formula & space group & case & theory & remark & result \\
\hline
InGaZnO$_4$ with an amorphous structure & - & O atom (bonded to 1 In, 1 Ga and 1 Zn at 1.93 to 2.07 Å), defect-free, melt-quenched sample 5 & LAK on r2SCAN geometries & such values missed their lab check; a learned potential made the glass; the sign means little, as η is near 1 & quadrupole coupling C_Q of ¹⁷O -2.85 MHz \\
Al$_{0.67}$Sc$_{0.33}$N:Ca,Hf (2.08 and 2.08 cat%, respectively), layered hexagonal structure with the layers fixed flat & - & zero external stress, random alloy modelled by one Al$_{30}$Sc$_{16}$HfCaN$_{48}$ SQS & r2SCAN+rVV10 & - & effective coordination number of Hf 4.9; mean bond length of Hf 2.092 Å; effective coordination number of N 4.5; mean bond length of N 2.024 Å \\
P at the (21-31) twin boundary in hcp Ru & - & one impurity atom per 0.93 nm² & DFT (PBEsol) & only its sign in r2SCAN was checked against measurements & Rice-Wang change in the work of separation per solute atom (negative if embrittling) (solute at its most stable site on either fracture surface) -1.24 eV \\
gaseous Ta(NMe2) & - & - & PBE0-D3(BJ) & - & Ta-N distance (centre to ligand) 1.917 Å; intrinsic atomic orbital charge on the central Ta 0.16 e; Bader charge on the central Ta 0.48 e \\
OH-terminated amorphous SiO$_2$ (4.1 OH nm⁻²) & - & reaction O-H* + Hf(NMe2)4 → O-Hf(NMe2)3* + HNMe2 (Hf(NMe2)4 = tetrakis(dimethylamido)hafnium) at a full inhibitor layer of benzotriazole (bound by benzotriazole + OH* → C6H4N3* + H2O; 2.1 per nm²), less one molecule per cell,, supercell area 1.45 nm², p$_{gas}$ = 10 Pa & transition-state theory on HSE06-D3(BJ)//r2SCAN+rVV10 & not checked against measurements; one patch of a glass that a learned potential made; the reference layer relaxed to a lower form; the slab has a lower form; with estimated vibrations & log10 of the rate constant of the reaction from the adsorbed state in s⁻¹ (250 °C) 9.9 \\
clean C54-TiSi$_2$(001) & - & HfCl4 adsorbed on a full inhibitor layer of trimethoxy(propyl)silane (bound by Si(nPr)(OMe)3 → SiC5H13O2* + CH3O*; 1.3 per nm²), less one molecule per cell,, supercell area 1.57 nm², p$_{gas}$ = 10 Pa & transition-state theory on rev-vdW-DF2//r2SCAN+rVV10 & not checked against measurements; the slab has a lower form; with estimated vibrations & log10 of the equilibrium fractional coverage by the intact molecule, ignoring reactions (250 °C) 0.0 \\
gas-phase ion-pair dissociation e⁻ + RuOBr$_4$ → RuBr$_4$⁺ + O⁻ + e⁻ & - & - & r2SCAN-D4//ωB97X-D3(BJ) & not checked against measurements & thermochemical threshold energy at 0 K 10.80 eV \\
Ti(CH$_3$CH(CH$_3$)O)(NH)(ad) + H(ad) → Ti(NH)(ad) + CH$_3$CH(CH$_3$)OH(ad) (TiN(100) slab, N/Ti termination) & - & - & rev-vdW-DF2 & the saddle is only one stage's, and another may be higher; DFT didn't follow the whole path & Ti-O distance in the transition state (breaking bond) 3.39 Å; O-H distance in the transition state (forming bond) 0.98 Å; magnitude of the transition state's imaginary frequency (rigid slab) 94 cm-1; net Bader charge on the adsorbate in the transition state -0.08 e; zero-point correction to the forward barrier 0.11 eV \\
In-Ga-O in the amorphous phase (In:Ga at. ratio 3:1) & - & Ga atom (bonded to 4 O; 3.33 Å from the defect) at an O vacancy (charge 0; the missing O was bonded to 2 In and 2 Ga; nearest metals Ga at 1.8 Å, In at 1.9 Å, Ga at 2.2 Å, In at 2.7 Å and Ga at 3.3 Å) & r2SCAN meta-GGA & not checked against measurements; a learned potential made the glass; it may ionize in a larger cell; with the core hole its sign may differ & initial-state Ga 1s binding-energy shift (relative to its element's mean in the defect-free film) -0.06 eV; initial-state Ga 1s binding-energy shift (relative to the same atom without the defect) -0.05 eV \\
cubic aluminum (Al) & No. 225 & randomly placed P atoms on Al sites, c = 2.9/100 per lattice site & DFT (PBEsol) & - & typical distance from P to the nearest P 4.57 Å; typical distance from P to the nearest Al 2.60 Å; typical distance from Al to the nearest Al 2.81 Å \\
clean Si(001)-2×1 & - & band of the Si-Si stretch of SiH2 bonded to two Si (mixed with the motion of the slab's own bonds; Si-Si stretch of SiH2 bonded to Si; one mode per cell) at the reacting site after the step Si2H6(g) → Si2H5* + H* (at the two atoms of one dimer (bare Si and bare Si)), 2.4 nm² cell & rev-vdW-DF2 & the product may have lower forms & harmonic wavenumber 445 cm-1 \\
pseudomorphic Os on Pd(100) & - & - & r2SCAN+rVV10 & this method missed its lab check on wetting; the slab's magnetism may be an artefact & energy per atom to add monolayer 1 from the unstrained bulk metal (negative if it wets) 1.63 eV; energy per atom to add monolayer 2 from the unstrained bulk metal -0.24 eV; energy per atom to add monolayer 3 from the unstrained bulk metal 0.46 eV; change in surface energy from the first monolayer, against the bulk metal 3.45 J/m²; binding energy per atom of the first monolayer against free atoms (positive if bound) 6.93 eV; energy per atom to bury the first monolayer under the substrate's top layer -0.99 eV \\
N on O's site in amorphous In-Ga-Zn oxide (In:Ga:Zn = 5:1:3) & - & charge -1, as a nitride ion, with N bonded to Zn at 1.94 Å, Zn at 1.96 Å, Zn at 2.24 Å, In at 2.30 Å, In at 2.44 Å & r2SCAN meta-GGA & a learned potential made the glass & highest harmonic wavenumber of the defect's atoms, with the host held 528 cm-1; Bader charge of that N -1.55 e \\
W (110), bare & - & reaction MoOCl4 → MoOCl3* + Cl* at a full inhibitor layer of butanethiol (bound by BuSH → C4H9* + S* + ½ H2; 2.7 per nm²), less one molecule per cell,, supercell area 1.48 nm², p$_{gas}$ = 10 Pa & transition-state theory on r2SCAN+rVV10 & not checked against measurements; other bonds change too; with estimated vibrations & log10 of the reverse rate constant in s⁻¹ (400 °C) 7.8 \\
β-Si$_3$N$_4$(0001) surface with 6.0 OH/nm² and 6.0 NH/nm² & - & recoil ejection of N from the surface, N bonded to 3 Si atoms of the slab and 1.18 Å lower than the highest atom, initial velocity along the outward normal, 1.50 nm² supercell, T = 0 K & r2SCAN molecular dynamics & not checked against measurements & threshold recoil energy 13.8 eV; ratio of the threshold recoil energy to the frozen-atom removal energy 1.18 \\
fcc Cu Σ9 (114)[1-10] symmetrical tilt grain boundary with C impurity & - & energetically preferred site, 1.08 nm² of boundary area per solute atom & r2SCAN meta-GGA & - & shortest C-Cu distance from the solute 1.97 Å; Bader charge of the C solute -1.03 e; Voronoi volume of the C solute 7.2 Å³ \\
the aqueous conversion of [La(HO2)(H2O)7]²⁺ (distorted capped square antiprismatic, singlet, ligand bound by 1 O and 1 OH, protonated at coordinated O) to [La(HO2)(H2O)5]²⁺ (capped trigonal prismatic, singlet, ligand bound by 1 O and 1 OH, protonated at coordinated O) & - & balanced by liquid water; ligand, in any protonation state: peroxide & ωB97M-V/SMD//B3LYP-D4 with no outer waters & not checked against measurements & standard Gibbs energy change at 25 °C 7.9 kJ/mol \\
RuAl(110) (clean surface) & - & C atom (bonded to 3 H and Pt) of intact adsorbed Pt(MeCp)Me3, areal coverage of 1.00 per square nanometer & PBEsol ΔSCF on r2SCAN+rVV10 geometries & its lab check passed, but had no case like this; partly dissociated, with a bond stretched by over 18%; at best metastable, as a reacted form is lower & core-level C 1s binding energy (from the Fermi level, calibrated to one measured line) 283.58 eV \\
unsupported (110) nanosheet comprising 2 cationic layers of t-HfO$_2$ (P42/nmc) & - & Miller indices referred to a 3.6 × 3.6 × 5.2 Å cell, clean surface, symmetry-constrained & r2SCAN+rVV10 & not checked against measurements; keeps its phase only while its symmetry is held & mean bond length of O bound to 2 cations (at the surface) 2.01 Å; mean Bader charge of O bound to 2 cations (at the surface) -1.25 e \\
reaction RuCl$_2$* + H* → RuCl* + HCl* on Ru/Si-terminated CsCl-type RuSi(110) & - & - & RPBE//rev-vdW-DF2 & - & activation barrier from the separately adsorbed reactants 1.52 eV \\
aqueous cleavage of the B-O bond of B(OH)2-OPO(OH)2 (a cluster model of borophosphosilicate glass) by OH⁻ & - & associative attack at 1 molar etchant, with 3 more water molecules included explicitly & DLPNO-CCSD(T)/CBS//B3LYP-D4 plus ωB97M-V/SMD solvation & this method missed its lab check; the change with temperature is unreliable & log10 of the Eyring rate per bond in s⁻¹ (80 °C, 1 mol/L of etchant) 8.8 \\
amorphous In-Ga-Zn-O (In:Ga:Zn = 4:2:3) & - & In atom (neighbours O at 2.11, 2.12, 2.19, 2.21, 2.25 and 2.44 Å; nearest metal Ga at 3.10 Å; 4.38 Å from the defect) at an O vacancy (charge +1; the missing O was bonded to 1 In, 1 Ga and 1 Zn; nearest metals Ga at 1.7 Å, In at 2.3 Å, Zn at 2.4 Å, In at 2.9 Å and Zn at 3.2 Å) & r2SCAN meta-GGA & not checked against measurements; a learned potential made the glass; it may ionize in a larger cell; this method's Ga and In couplings were 30 to 70% too small in two measured radicals; the isotropic part lacks core polarization; this form is never the stable one in HSE06 & isotropic ¹¹⁵In hyperfine coupling 56.1 MHz; principal ¹¹⁵In hyperfine value (smallest in size) 55.3 MHz; principal ¹¹⁵In hyperfine value (middle in size) 55.4 MHz; principal ¹¹⁵In hyperfine value (largest in size) 57.7 MHz \\
rutile germania & - & V$_{\mathrm{O}}$ center, most stable geometry for each charge state & r2SCAN meta-GGA & not checked against measurements & relaxation volume (charge +2, Fermi level at the valence band top) 3.2 Å³; relaxation volume (charge +2, Fermi level at the conduction band bottom) 19.7 Å³; slope of the formation energy with tensile biaxial strain in the (001) plane (charge +2, Fermi level at the valence band top) -45 meV/%; slope of the formation energy with tensile strain under uniaxial stress along [100] (charge +2, Fermi level at the valence band top) -12 meV/% \\
gaseous GaMe2(OAc) & - & name: (acetato)dimethylgallium & PBE0-D3(BJ)//ωB97X-D3(BJ) & not checked against measurements; the ion is at best metastable & adiabatic electron affinity (the anion is rearranged) -0.12 eV; anion vertical detachment energy (the anion is rearranged) 1.75 eV \\